First-principles data

Crystal, Symmetry, System, Theory, Calculated band gap [eV], observed
CdO, F-43m, at 3 GPa, WC, 0.00, CdO (Fm-3m) at ambient pressure: optical gap = 2.2 eV
Pb2SnZnS4, "Pm, #6", -, DFT (PBEsol), 1.05, -
K2PbHfTe4, "P2/m, #10", under 0.5 GPa pressure, BLYP, 0.53, -
PbWO5, Cm, -, HLE17, 0.81, -
Pd2Al3Sn, Pn-3m, -, vdW-DF-cx, 0.00, -
Ti2MoZn3, "P4/mmm, #123", -, AM05, 0.00, -
HfTiSe2Te2, "Pm, #6", -, HSE06+D3(BJ), 0.00, -
Sc2InAl3N6, P-3m1, -, mBJ, 2.15, -
Ba2La2O2S3, "C2/m, #12", in the Sr2La2O2S3 lattice, vdW-DF, 2.35, -
KBeAs, "P-6m2, #187", in the KBeP lattice, MS2, 1.21, -
CsHTe, P21/m, -, r2SCAN+D3(BJ)-ATM, 2.80, -
Al2BP2As, "I-4m2, #119", "ε_[100] = +1%, uniaxial", M08-SO, 3.59, -
Cs2SrOsO6, "Fm-3m, #225", -, LDA (VWN), 1.15, -
CsKBe2Br6, "Cm, #8", under biaxial strain of +1.5% in the (100) plane, HSE06 hybrid DFT, 5.56, -
Ba4MgIn, "P4/mmm, #123", -, HSE06 hybrid DFT, 0.00, -
LuBrI2, P21/m, on the lattice of LaBrI2, DD-RSH-CAM+SOC, 3.38, -